[r2SCAN] NdP3O9 (neodymium metaphosphate) (C222_1), (110)-oriented surface, NdO termination above 2 O, from the bulk band edges (remark: 4f levels left out): ionization potential = 6.94 eV
[r2SCAN with HSE06 band edges] B8 barium oxide, C-for-O substitution (CO): unpaired electrons (charge -2) = 0.00
[r2SCAN] rutile tin dioxide (P4_2/mnm), (100)-oriented surface, O termination above Sn: outer atoms move out from slab middle (O) = 0.13 Å
[r2SCAN with HSE06 band edges] rock salt cadmium oxide, Nd-for-Cd substitution (NdCd), at the allowed chemical potentials that minimize its formation energy (remark: Its formation energy is below zero at every Fermi level, so either the crystal takes up this defect in bulk, or a competing phase that would limit it isn't listed): formation energy with Fermi level in mid gap = -1.30 eV
[HSE06] theta-alumina, Mg-vacancy pair (MgAl–VO): transition level above valence band (+1/-1) = 3.76 eV, transition level below conduction band (+1/-1) = 2.81 eV
[r2SCAN] MnNdGeH (P4/nmm): volume = 16.7 Å³ per atom
[r2SCAN+rVV10] ZrS3 (Cmcm), (010) surface, ending in 2 S over Zr: cleavage energy = 18.0 meV/Å², tensile surface stress averaged over directions = -0.1 N/m
[r2SCAN with HSE06 band edges] Lu3B5O12 (Pmna), B-site vacancy (VB), on the 8i (0.2, 0.47, 0.85) site (remark: further charges may be stable): emission width at 300 K (electron capture at charge -2) = 0.68 eV